DFT results

When a Si atom (bonded to 3 O at 1.63 to 1.66 Å and 1 Si at 2.47 Å; 1.4 Å from the defect's centre; 1.3 Å into the amorphous Si2N2O from the interface) at an O vacancy (charge 0; 0.1 Å into the Si from the interface) in a stack of Si2N2O on Si(001) is calculated with PBEsol ΔSCF on HSE06 geometries (remark: atoms' shifts narrowly missed their lab check; one small model of the interface; the frozen core made Si's shifts 12% too large in test molecules; includes this model's interface dipole), the Si 2p core-level shift relative to the mean binding energy inside defect-free Si is 2.68 eV, the initial-state contribution to the Si 2p core-level shift relative to the mean line position inside the defect-free Si is 1.61 eV and the Si 2p XPS shift, screening part (ref. average peak position inside defect-free silicon) is 1.07 eV.

When polar orthorhombic (Pca21) ZrO2 with Sc on 12.5% of the cation sites and W on 6.25% of the cation sites (stress-free, one quasi-random Zr26Sc4W2O64 cell, uniform polarization reversal with oxygen crossing the cation planes, through Pbcm) is calculated with DFT (LDA) (remark: the same calculation in r2SCAN+rVV10 missed its lab check; real films switch at far lower fields), the Ec,int from the path's maximum slope, forward direction is 15.5 MV/cm and the intrinsic coercive field from the maximum slope of the switching path, backward is 16.7 MV/cm.

When Sb on Te's site in ZnTe (space group F-43m) (charge -1, no free-carrier scattering) is calculated with r²SCAN + T-matrix and Boltzmann transport (remark: this method missed its lab check on dopants that give free carriers; the defect's scattering is probably a little low; the change in the bonds probably reaches beyond the atoms calculated), the κph (T = 300 K, n_def = 1 × 10¹⁷ cm⁻³) is 18.1 W/(m K), the lattice thermal conductivity at 300 K for a defect concentration of 1 × 10¹⁸ cm⁻³ is 18.1 W/(m K), the κL at 300 K with 1 × 10¹⁹ defects/cm³ is 18.0 W/(m K), the lattice thermal conductivity at 300 K for a defect concentration of 1 × 10²⁰ cm⁻³ is 17.3 W/(m K) and the phonon heat conductivity for 1 × 10²¹ defects per cubic centimeter at 300 K is 13.4 W/(m K).

We ran HISS on hydrogen interstitial (H_i) in a-In-Ga-Zn-O with In:Ga:Zn = 1:3:2 (168-atom sample no. 2, Fermi level at the conduction band minimum, against ½H2) (remark: a learned potential made the glass; not checked against measurements; includes a lasting rearrangement of the glass) and found that its formation energy of a hydroxyl with two nearby trapped electrons at the most stable site in charge state -1 is -0.04 eV.

When a single Cr adatom at an A step (with a square microfacet) of Cu(111) is calculated with transition-state theory on RPBE with r²SCAN+rVV10's prefactor (remark: the same calculation in r2SCAN+rVV10 missed its lab check on barriers; only a scale, as the barrier is under 3 kT), the single-path rate of terrace migration by hopping at 25 °C is 3.6e+11 s⁻¹, the single-path rate of terrace migration by hopping at 100 °C is 4.6e+11 s⁻¹, the single-path rate of terrace migration by hopping at 250 °C is 6.1e+11 s⁻¹ and the single-path rate of terrace migration by hopping at 400 °C is 7.1e+11 s⁻¹.

When the ligand transfer F* + AlH(CH3)2 → H* + AlF(CH3)2, which hands H to a top Hf atom (originally bonded to 6 F) on (100) HfF4 (1.52 nm² cell) is calculated with RPBE//r²SCAN+rVV10 (remark: r2SCAN+rVV10 missed its lab check on barriers; a higher saddle may lie on the way; a lower path may exist), the ΔE‡ relative to the adsorbed state is 0.51 eV, the energy of the transition state relative to the isolated reactants is -0.16 eV, the activation energy of the reverse reaction, measured from the adsorbed products is 0.21 eV and the largest cumulative energy rise from any state to a later one on the reaction and desorption pathway is 1.14 eV.

We ran harmonic transition-state theory on r²SCAN+rVV10//rev-vdW-DF2 on the reaction Al(N(CH3)2)(iPr-amd)* → Al(iPr-amd)* + N(CH3)2* on Al-terminated Ni2Al3(10-11) (iPr-amd: N,N'-diisopropylacetamidinate) (remark: the same calculation in rev-vdW-DF2 missed its lab check on barriers) and found that its log10(k1/s⁻¹), forward step, T = 200 °C is 3.6, its log10(k1/s⁻¹), forward step, T = 300 °C is 5.2, its log10(k1/s⁻¹), forward step, T = 400 °C is 6.3 and its lg(k_rev/s⁻¹) at 300 °C, site-normalised, unit coverages is 5.6.

When the aqueous cleavage of the Ge-Si bond of Ge(SiH3)3-SiH3 (a cluster model of SiGe) by HF with H3O⁺ (3 further explicit waters, etchant at 1 mol/L, its parts already together, direct path with no adduct) is calculated with ωB97M-V/C-PCM//B3LYP-D4 (remark: this method missed its lab check; a lower path may exist; ωB97M-V's barriers for Ge and SiGe are far above those from measured etch rates), the effective activation Gibbs energy at 25 °C (maximum rise above the lowest preceding minimum, reactants included) is 197.1 kJ mol⁻¹ and the log10 of the Eyring rate constant per bond (s⁻¹) at 25 °C and 1 M preassociated etchant is -21.7.

We ran PBE0-D3(BJ)//ωB97X-D3(BJ) on gas-phase ligand exchange between NiCl2 and SiH(CH3)3 to form NiHCl and SiCl(CH3)3 (remark: not checked against measurements; the saddle lies below the separated products) and found that its activation enthalpy at 298 K relative to the separated reactants on the triplet surface is 22.4 kJ mol⁻¹.

We ran optB86b-vdW on r²SCAN geometries on Pd impurity in CTi (space group Fm-3m) (rich limits set by the pure elements or spontaneous vacancies, ignoring other compounds) (remark: not checked against measurements) and found that its activation energy for interstitial diffusion at equilibrium under Ti-rich conditions, referenced to the most stable site is 5.86 eV and its activation energy for interstitial diffusion at equilibrium under C-rich conditions, referenced to the most stable site is 6.40 eV.

When a Ga atom (bonded to 4 O; 3.49 Å from the defect) at an O vacancy with one H 2.6 Å away (charge -1; as H on metal; the missing O was bonded to 3 Ga; the metals nearest to the vacant site are Ga at 1.4 Å, Ga at 1.6 Å, Ga at 2.2 Å, Ga at 3.4 Å and Zn at 3.4 Å) in amorphous Ga-Zn oxide (Ga:Zn = 2:1) is calculated with HSE06 on r²SCAN geometries (remark: such values missed their lab check; a learned potential made the glass; metals trap two of the electrons; the sign means little, as η is near 1), the quadrupole interaction constant C_Q of the ⁷¹Ga nucleus is -27.5 MHz.

We ran LAK ΔSCF on r²SCAN geometries on the metal atom (of those within 4 Å) whose 1s level changes most at interstitial H (charge +1) in amorphous In-Ga oxide (In:Ga = 1:2) (remark: not checked against measurements; a learned potential made the glass; some sites include a lasting rearrangement of the glass) and found that its 1σ scatter in ΔEB(Ga 2p) over 21 sites where the atom is Ga is 0.22 eV.

When an O atom (neighbours Ga at 1.85 Å (which has 4 O), Zn at 1.91 Å (4 O), Zn at 1.93 Å (4 O)) in Ga-Zn-O in the amorphous phase (Ga:Zn at. ratio 1:5) (defect-free, quenched sample 2, 1 eV broadening, energy scale calibrated to ZnO's measured peak) is calculated with r²SCAN with half a core hole (remark: not checked against measurements; a learned potential made the glass), the oxygen K-edge photoabsorption cross section at peak 1 of 3 is 0.89 Mb, the X-ray absorption cross-section σ at the 2nd of 3 O K-edge peaks is 1.32 Mb and the absolute height of the 3rd of 3 oxygen K-edge absorption peaks is 0.60 Mb.

When the band of the bend of CH bonded to two C and Ru (mixed with the C-C stretch of CH bonded to two C and Ru; wag of CH2 bonded to two C; the highest in wavenumber of 7 such; 2 modes per cell) at the reacting site after the step Ru(chd)(CO)3 → Ru(chd)(CO)2* + CO (chd = 1,3-cyclohexadiene) on hydroxyl-terminated α-Al2O3(0001) (15.3 μ-OH/nm²) (1.4 nm² cell) is calculated with r²SCAN+rVV10 (remark: such values missed their lab check in r2SCAN+rVV10; the product may have lower forms), the min. harmonic freq. in the band is 1419 cm^-1 and the harmonic vibrational frequency of the band's highest mode is 1446 cm^-1.

When an O atom (bonded to 2 In and 1 Zn; to 2 In and 2 Zn without the defect; 3.80 Å from the defect) at interstitial H (charge +1; as a hydroxyl; nearest metals Zn at 2.5 Å, Zn at 2.6 Å, In at 2.8 Å, In at 2.8 Å and In at 3.2 Å) in amorphous In-Ga-Zn-O (In:Ga:Zn = 2:1:2) is calculated with HSE06 on r²SCAN geometries (remark: such values missed their lab check; a learned potential made the glass; includes a lasting rearrangement of the glass; the sign means little, as η is near 1), the ¹⁷O quadrupolar coupling constant C_Q is 3.39 MHz.

When one impact of a neutral 15 eV Ar atom on initially bare Si(100), with buckled dimers (p(2×2)), after adding 13.5 F per nm² (incident along the normal, aimed at a point 0.1 Å from the middle of the widest gap between the top atoms, on a line that passes 1.44 Å from F 0.5 Å below the top and 0.89 Å from Si 3.5 Å below the top, slab at 0 K, depths below the host's highest atom, negative above it) is calculated with r²SCAN molecular dynamics (remark: one trajectory, not a mean), the instantaneous projectile kinetic energy (t = 289.8 fs) is 2.21 eV.

We ran RPBE on diffusion of the Au_Al-v_Al complex in Al (path: the lowest for long-range travel) (remark: a rival form or path lies close; the same calculation in PBEsol missed its lab check) and found that its volume of migration, defined as +∂Em/∂p is 3.9 Å³, its rate of change of the diffusion barrier with equibiaxial tensile strain in the (111) plane, lowest value over orientations is -29 meV/%, its highest slope of migration energy vs. tensile biaxial strain in the (111) plane among hop orientations is -3 meV/%, its (∂Em/∂ε)_min over orientations, uniaxial stress along [100], tension positive is -37 meV/% and its maximum strain derivative of the migration barrier over orientations, uniaxial stress along [100] (tensile strain positive) is 10 meV/%.

We ran r²SCAN+rVV10 on one He atom in non-crystalline GeO2 (at one cell's bottleneck, in a ring of 6 Ge and 6 O atoms, centred 2.1 Å from the nearest atom of the undisturbed glass, closest contact He to O 2.43 Å, at the transition state) (remark: a learned potential made the glass) and found that its Bader charge on He is -0.02 e, its maximum displacement d_max of any glass atom is 0.43 angstrom and its E_strain (glass) is 0.07 eV.

We ran DFT-PBEsol on Sb_Rh at the 1/2⟨110⟩ edge dislocation in Rh (space group Fm-3m) (Burgers vector 1/2⟨110⟩, line along ⟨112⟩, glide plane (111), one defect per 9.3 Å of line) and found that its distance between Sb and its closest neighboring atom in the bulk is 2.71 angstrom and its Löwdin atomic charge on Sb (bulk) is 0.14 e.

We ran HISS on interstitial oxygen (O_i) in monoclinic O2Zr (space group P2_1/c) (net spin 0 μB at charge 0 and 1 μB at charge -1) (remark: a lower electronic state was found; one charge is never the lowest (negative U); the host also self-traps holes; such values missed their lab check) and found that its vertical emission energy for radiative hole capture at charge state -1 is 0.10 eV.

We ran DFT-HSE06 on Ba on Zr's site in HfZrO4 (space group P-1) (an ordered alloy) and found that its nearest-neighbour Ba–O distance, charge state +4 is 2.42 angstrom, its displacement of Ba from the lattice site in charge state +4 is 0.41 angstrom, its nearest-neighbour Ba–O distance, charge state 0 is 2.36 angstrom, its displacement of Ba from the lattice site in charge state 0 is 0.60 angstrom, its nearest-neighbour Ba–O distance, charge state -2 is 2.35 angstrom and its displacement of Ba from the lattice site in charge state -2 is 0.23 angstrom.

We ran DFT-r2SCAN on F interstitial at the Si-core 30° Shockley partial dislocation in CSi (space group F-43m) (Burgers vector 1/6⟨112⟩, line along ⟨110⟩, glide plane (111), core structure: glide set, with its core atoms paired along the line, one defect per 12.3 Å of line) and found that its nearest-neighbour distance of F in the bulk, charge state +1 is 1.52 angstrom and its Löwdin charge of F in the bulk, charge state +1 is -0.26 e.

We ran DD-r²SCAN on a zirconium–boron defect pair (ZrSi–BSi) in low quartz (O2Si) (in its lowest form at each charge) (remark: the supercell may bias an open shell's anisotropy; not checked against measurements) and found that its slope of the defect formation energy versus biaxial strain in the (001) plane (tensile positive) for charge state 0 is -31 meV/%, its dE_f/dε for uniaxial stress ∥ [100] (ε > 0 in tension, q = 0, min. over orientations) is -48 meV/% and its strain derivative of the defect formation energy for uniaxial stress along [100] (tensile strain positive), charge state 0, maximum over defect orientations is 45 meV/%.

We ran harmonic transition-state theory on optB88-vdW//rev-vdW-DF2 on the reaction AlCl3* → AlCl2* + Cl* on Al/Ni-terminated NiAl(110) precovered with 3.0 (EtCp) per nm² (1.64 nm² cell) (remark: the same calculation in rev-vdW-DF2 missed its lab check on clean surfaces' barriers; may be too fast, as any rise to the separated fragments isn't counted) and found that its log10(k1/s⁻¹), forward step, T = 200 °C is 7.0, its log10(k1/s⁻¹), forward step, T = 300 °C is 8.0 and its log10(k1/s⁻¹), forward step, T = 400 °C is 8.7.